- tetragonal NiZn, (100) slab, NM calculation: r²SCAN surface formation energy 2.03 J/m²
- Cd2InAsS2 [Cmc21], (150) surface: r2SCAN+rVV10 surface formation energy 0.56 J/m²
- monoclinic Na$_{2}$InAlSn$_{4}$ [No. 4], (201) slab: r2SCAN+rVV10 (remark: perhaps lowered by a distortion) surface formation energy 0.64 J/m²
- orthorhombic Th$_{3}$As$_{4}$ [No. 62], (100) slab: r²SCAN surface formation energy 0.89 J/m²
- tetragonal Li$_{8}$CuAg$_{2}$AuSb$_{4}$ [No. 121], (112) slab: r²SCAN surface formation energy 0.49 J/m²
- rhombohedral Mg$_{2}$Rh$_{3}$Sb [No. 166], (12$\bar{3}$2) slab: PBEsol surface formation energy 1.42 J/m²
- rhombohedral OsPt$_{7}$BeSi$_{3}$ [No. 160], (01$\bar{1}$5) slab: r²SCAN surface formation energy 1.97 J/m²
- antipolar orthorhombic ZrO$_{2}$, (121) slab: r²SCAN surface formation energy 1.26 J/m² [measured: ZrO2 (amorphous): mean surface energy 0.5 J/m² (surface in air, drop solution calorimetry)]
- CdAlSiAs3 [P31], (10-10) surface: r²SCAN (remark: may be polar) surface formation energy 0.73 J/m²
- orthorhombic La$_{2}$BiO$_{2}$ [No. 64], (112) slab: r2SCAN+rVV10 surface formation energy 0.95 J/m²
- MnFeGe2 [P21], (102) surface: r²SCAN surface formation energy 0.96 J/m²
- chalcopyrite ZnSnP$_{2}$, (111) slab: r²SCAN (remark: may be polar) surface formation energy 0.96 J/m²
- trigonal Rb$_{3}$Au$_{3}$Zn$_{4}$ [No. 164], (10$\bar{1}$2) slab: r²SCAN surface formation energy 0.47 J/m²
- monoclinic V$_{3}$CrCoB$_{4}$ [No. 8], (31$\bar{1}$) slab, NM calculation: r²SCAN surface formation energy 3.42 J/m²
- hexagonal GaGeSe [No. 186], (10$\bar{1}$0) slab: r2SCAN+D4 surface formation energy 0.84 J/m²
- tetragonal MgBeTe$_{2}$ [No. 122], (114) slab: r2SCAN+rVV10 surface formation energy 0.65 J/m²
- LaAsF [Cmce], (111) surface: r²SCAN surface formation energy 0.52 J/m²
- L21 Co$_{2}$FeGa, (110) slab: r²SCAN surface formation energy 2.23 J/m²
- Pb2SnTa4O13 [Cm], (20-1) surface: PBEsol surface formation energy 0.92 J/m²
- CdI2-type RhTe$_{2}$, (0001) slab: r2SCAN+rVV10 surface formation energy 0.41 J/m²
- orthorhombic Cs$_{3}$Au$_{7}$ [No. 65], (111) slab: r2SCAN+rVV10 surface formation energy 0.59 J/m²
- Cs2LiVO4 [Cmc21], (010) surface: r²SCAN surface formation energy 0.16 J/m²
- ZnB₁₂C₂ [Imma, #74], (001) facet: r²SCAN (remark: may be polar) surface formation energy 2.40 J/m²
- orthorhombic Al$_{2}$Ge$_{2}$S$_{7}$ [No. 31], (010) slab: r²SCAN surface formation energy 0.24 J/m²